DFT results

Crystal, Symmetry, Case, Theory, Result
CoPd2NbSi4, Pm, -, r²SCAN, formation energy from the elements -0.38 eV atom⁻¹
LiCa, Pm-3m, -, DFT-LDA, electronic density of states near the Fermi level (within about 0.2 eV) 1.004 states/eV per atom; average band velocity magnitude at E_F 4.754 10⁵ m/s
Nb11W, Immm, at 20 GPa, r²SCAN, average volume per atom 16.2 Å³/atom
BiIn2Au3Co2, Pmm2, -, GGA-PBEsol, electronic density of states near the Fermi level (within about 0.2 eV) 0.873 states/eV per atom; spin polarization near E_F -56.65 %; highest spin moment of any atom 1.473 Bohr magnetons